Crystal  Symmetry  Case  Functional  Remark  Electron effective mass m* [m0]  experimental value
HfZrGeO6  P3m1  -  vdW-DF-cx  doubtful  0.95  -
BaLa3As3S  P-6m2  -  PBE  -  1.09  -
ordered PbSe0.75Te0.25  R-3m, rhombohedral  -  PBEsol  doubtful  0.11  -
ordered Ge0.5Si0.5O2  P321, trigonal  at 3 GPa  vdW-DF-cx  -  0.89  -
YGaN2  R-3m  -  PW91  -  0.42  -
low cristobalite (silica)  -  -  PBE+D3(BJ)-ATM  -  0.52  SiO2 (amorphous): electron mass 0.5 m_e (film, tunnelling effective mass, thermally grown thin oxide, Fowler-Nordheim tunnelling)
HgZn3S4  P3m1  -1.5% biaxial strain in the (0001) plane  LDA  -  0.10  -
titanium dioxide  P3121, trigonal  under uniaxial strain of +1% in the [11-20] direction  PBE  -  1.19  unstrained TiO2 (anatase, I41/amd): electron mass 1 m_e (single crystal)
TiGeSi2O8  P3m1  -  r2SCAN  doubtful  4.88  -
F2H2SrZn  Cmmm, orthorhombic  -  PBEsol  doubtful  0.70  -
AlAsPTl  R3m, rhombohedral  -  SCAN  -  0.04  -
lead tin phosphide (PbSnP2)  P3m1, trigonal  -  RPBE+D3  doubtful  0.15  -
Bi2S3  -  sheet, +1% biaxial strain in its plane  PBEsol  -  0.14  -
lead hafnium tin oxide (Pb3Hf2SnO9)  Pm, monoclinic  -  PBEsol  doubtful: it relaxed to a cell whose proportions differ from the given one's by over 8%  0.35  -
ordered W0.5Mo0.5S1.5Se0.5  P3m1, trigonal  -  r²SCAN+D3(BJ)-ATM  -  0.59  -
α-mercury sulfide  -  (0001) plane strained biaxially by -3%  r2SCAN  -  0.53  unstrained HgS (sphalerite, F-43m): electron mass 0.045 m_e